Calculated properties

LaNiB3O7 (space group Cmme) | r2SCAN+U | maximum zone-center phonon frequency without the nonanalytic correction: 1169 cm^-1 | fraction of the total IR intensity in the strongest line: 30 % | integrated intensity of the strongest infrared band: 3281 km/mol per formula unit | volume-normalized sum of all IR mode intensities: 100.56 km/mol per Å³ | wavenumber of the most intense infrared absorption band: 1169 cm^-1
2H-tungsten(IV) telluride | HSE06 | calculated minimum direct band gap: 1.47 eV
MgMo3S4 (space group P-1) | r2SCAN+rVV10 | density: 5.22 g/cm3 | E_compound − E_competing phases: -9 meV atom⁻¹ | cohesive energy: 5.01 eV per atom
Na2MgSnS4 (space group C2) | r2SCAN+rVV10 | density: 2.92 g/cm3 | E_compound − E_competing phases: 49 meV atom⁻¹ | cohesive energy: 3.65 eV per atom
Cd4ZnTe5 (space group I-4), temperature: 300, mass of: Te, mass: 32.1 | Boltzmann equation in r2SCAN, with Te's mass set to 32.1 | average lattice thermal conductivity at 300 K (BTE, r2SCAN) with the atomic mass of one element changed: 6.34 W/(m·K) | largest principal value of the r2SCAN BTE lattice thermal conductivity tensor at 300 K with the mass of one element artificially altered: 6.54 W/(m·K) | smallest principal component of the lattice thermal conductivity tensor at 300 K from the Boltzmann transport equation with r²SCAN and a modified mass for one element: 5.96 W/(m·K) | r2SCAN-BTE phonon thermal conductivity anisotropy factor (highest/lowest direction) at 300 K after changing the atomic mass of one element: 1.10 | mean phonon thermal conductivity of the isotopically pure crystal at 300 K from the Boltzmann transport equation in r2SCAN, with the mass of one element altered: 6.48 W/(m·K) | mean relative phonon linewidth at 300 K (BTE, r2SCAN, one element's mass changed): 0.99 %
TaMo3 (space group Fm-3m) | G0W0@r2SCAN | inelastic lifetime τ of 2 eV electrons in the G0W0 approximation: 16.2 fs | single-shot GW inelastic MFP of excited electrons at 2 eV: 7.2 nm | single-shot GW inelastic MFP of excited electrons at 5 eV: 1.2 nm | G0W0 quasiparticle lifetime of holes 2 eV below the Fermi level: 10.2 fs | G0W0 hole inelastic mean free path at 2 eV: 4.5 nm
Nd4OsIn (space group F-43m) | Meep, on r2SCAN | image contrast of the mask's dense lines: 92.4 % | mask ΔBF between two pitches: 14.7 nm
Dy2Y2Ir3 (space group R-3m) | r2SCAN | cell volume per atom: 22 Å3/atom
MgHfN2 (space group I4_1/amd) | r2SCAN with independent particles and HSE06's gap | polarization-dependent absorption edge shift: 0.16 eV | IPA optical dielectric constant: 6.87 | maximum theoretical power conversion efficiency (PCE) of a solar absorber layer 500 nm thick: 3.2 % | α at λ = 589 nm: 0.01 per μm
LaCuTe2 (space group P2_1/c) | r2SCAN with the gap of HSE06, with independent particles | n_max at 1310 nm: 3.48
Sc4Sb3S (space group Cmmm) | r2SCAN+rVV10 | E_form: -1.3 eV per atom
NiAsO3 (space group P-31m), temperature: 300 | Boltzmann equation in r2SCAN+U (remark: without scattering by spins) | average lattice thermal conductivity at 300 K (r2SCAN+U): 19.1 W/(m·K) | lowest directional κ_L at 300 K (r2SCAN+U, phonon BTE): 14.75 W/(m·K) | r2SCAN+U Boltzmann-transport phonon thermal conductivity anisotropy factor (highest/lowest direction) at T = 300 K: 1.44
LuPaO4 (space group P4/mmm) | r2SCAN | bulk elastic modulus: 218 GPa
PbBiO2Br (lead bismuth oxybromide) (space group I4mm) | HSE06+D3 | E_form: -1.2 eV per atom
InGeO3 (space group P-31m) | HSE06 | lattice thermal conductivity along the a axis at 300 K from the Boltzmann transport equation with HSE06: 22.07 W/(m·K) | HSE06 phonon thermal conductivity in the b direction at 300 K from Boltzmann transport theory: 22.07 W/(m·K) | lattice part of the thermal conductivity parallel to c at 300 K (Boltzmann transport theory, HSE06 hybrid DFT): 17.05 W/(m·K) | phonon MFP at 50% of cumulative κ_L at 300 K from the HSE06 Boltzmann transport equation: 226.9 nm | average isotopically pure lattice thermal conductivity at 300 K (BTE, HSE06): 20.59 W/(m·K) | 4-phonon scattering normalised by total scattering for heat-transporting modes at 300 K (phonon Boltzmann equation, HSE06 hybrid DFT): 5.0 %
SrV2O6 (strontium metavanadate) (space group Pbcn) | r2SCAN | r2SCAN-BTE phonon thermal conductivity at 300 K, maximised over all directions: 3.93 W/(m·K)
CdGeN2 (space group Pna21) | a fit to the RPA's screening (on r2SCAN's bands) | reciprocal screening length: 1.39 Å⁻¹
AgZn2AlO4 (space group I-42m), temperature: 300 | Boltzmann equation in the hybrid HSE06 | direction-averaged lattice thermal conductivity κ_lat at 300 K from the HSE06 phonon BTE: 5.82 W/(m·K) | HSE06-BTE phonon thermal conductivity at 300 K, minimised over all directions: 5.13 W/(m·K) | anisotropy factor κ_lat(max)/κ_lat(min) at T = 300 K from the BTE with the HSE06 hybrid functional: 1.20 | average phonon linewidth-to-frequency ratio at 300 K from the Boltzmann transport equation with HSE06: 2.12 % | coherence fraction κ_C/κ_L at 300 K (HSE06, BTE): 3.41 %
BaMn2O(AsO4)2 (space group C2) | Boltzmann equation in r2SCAN+U (remark: without scattering by spins) | r2SCAN+U Boltzmann-transport phonon thermal conductivity anisotropy factor (highest/lowest direction) at T = 300 K: 1.94 | lowest directional κ_L at 300 K (r2SCAN+U, phonon BTE): 1.97 W/(m·K) | average lattice thermal conductivity at 300 K (r2SCAN+U): 2.80 W/(m·K)
Cd2SnSiAs4 (space group I-4) | r2SCAN+rVV10 | net magnetic moment μ: 0.0 μ_B/atom
Sc7Al3 (space group Immm) | r2SCAN, from the optical spectrum | plasma frequency of the conduction electrons: 2.18 eV
HfSiO4 (hafnium(IV) silicate) (space group I4_1/amd) | HSE06 | calculated band gap: 7.3 eV [experiment: HfSiO4 (amorphous): band gap 6.0 eV]
KBrO4 (potassium perbromate) (space group I4_1/a) | HSE06 (remark: without LO-TO splitting) | maximum zone-center phonon frequency (no LO-TO splitting): 937 cm^-1
(110)-oriented Sc3Se3S surface (space group I4_132) | r2SCAN | workfunction: 4.5 eV